The reaction Si2H5* → SiH(SiH3)* + H* (decomposition of an adsorbed fragment; the group's H moves to a surface Si atom that is two bonds from its site, and its Si atom bonds to a surface Si atom that is two bonds from its site) at the two atoms of one dimer (Si-Si2H5 and Si-H) on otherwise uncovered silicon (001) surface with 2×1 periodicity (2.36 nm² cell) was studied in HSE06-D3(BJ)//r2SCAN+rVV10 (remark: not checked against measurements; a bare dimer is flat rather than buckled in some state; its electronic state is in doubt; the reference surface relaxed to a lower form), where its reaction energy (to the product, at the best site found) equals -0.68 eV.

Within RPBE//rev-vdW-DF2, the reaction BBr2* → BBr* + Br* on W(110) (remark: not checked against measurements) is found to have a reaction energy (each species adsorbed separately) of -1.29 eV.

N2H4* → 2 NH2* on I-precovered Mo(110) (6.2 I/nm²) (1.12 nm² cell) was studied in rev-vdW-DF2 (remark: not checked against measurements), where its reaction energy (each species adsorbed separately) equals -2.48 eV.

Within RPBE//rev-vdW-DF2, the reaction SiCl2F2* → SiClF2* + Cl* on Si/Ti-terminated Ti5Si3(0001) (remark: not checked against measurements; the program warned about an electronic state) is found to have a reaction energy (each species adsorbed separately) of -1.73 eV.

Within optB88-vdW//rev-vdW-DF2, the reaction Mo(CO)* → Mo* + CO* on Mo/Si-terminated tetragonal MoSi2(110) (remark: this method puts whole depositions too far uphill) is found to have a reaction energy (each species adsorbed separately) of -0.04 eV.

Within RPBE//r2SCAN+rVV10, the reaction O-H* + O-SiH(NMe2)2* → (O)2SiH(NMe2)* + HNMe2 (later ligand exchange; following O-H* + SiH(NMe2)3 → O-SiH(NMe2)2* + HNMe2; the grafted Si is bonded to one O of the surface) on hydroxylated monoclinic HfO2 (-111) with terminal and bridging OH densities of 2.3 and 2.3 nm⁻² respectively (1.31 nm² cell) (remark: not checked against measurements; other bonds change too) is found to have a reaction energy (to the separated products) of -0.02 eV.

the reaction Si3H8* → SiH3SiHSiH3* + H* on Ni/Si-terminated NiSi(111) precovered with 1.9 (EtCp) per nm² (1.54 nm² cell) was studied in optB88-vdW//rev-vdW-DF2 (remark: not checked against measurements), where its reaction energy (each species adsorbed separately) equals -1.49 eV.

CH3C(O)2CHC(CH3)O* → acac* + O* on the Ir(100) surface (acac: acetylacetonate) was studied in RPBE//rev-vdW-DF2 (remark: not checked against measurements), where its reaction energy (each species adsorbed separately) equals -0.52 eV.

The reaction Si-O + NH3 → Si-NH2 + H-O of one molecule with one Si-O bond in vitreous CaMgSi2O6 (at one 1.7 Å bond picked for a low transition state, with the attacked Si bonded to 5 O, and the leaving O to 2 Si at an angle of 126° to the bond) was studied in r2SCAN on r2SCAN+rVV10 geometries (remark: the same calculation in r2SCAN+rVV10 missed its lab check on reaction energies; a learned potential made the glass; other bonds change too; the search is unsure in glasses with a metal), where its reaction energy (from the free gas and the empty glass, negative if favourable) equals 0.18 eV.

the elementary step CH3OH* → CH3* + OH* on Ru(0001) at an Cl precoverage of 5.9 nm⁻² (1.02 nm² cell) was studied in r2SCAN+rVV10//rev-vdW-DF2 (remark: not checked against measurements), where its reaction energy (each species adsorbed separately) equals 0.02 eV.

Within r2SCAN+rVV10//rev-vdW-DF2, CH2CCHCCH2* dissociation into CH2CCCCH2* + H* on ScSi(010) (Sc/Si termination, c < a < b setting) (remark: not checked against measurements) is found to have a reaction energy (each species adsorbed separately) of 0.10 eV.

Within HSE06-D3(BJ)//r2SCAN+rVV10, the reaction BH2* → BH* + H* (decomposition of an adsorbed fragment; the group's H moves to a surface C atom that is bonded to its site) at the two atoms of one dimer (C-BH2 and bare C) on otherwise H-saturated diamond(001)-2×1 slab (1.01 nm² cell) (remark: not checked against measurements; other bonds change too; the surface rearranged as it relaxed) is found to have a reaction energy of 0.22 eV.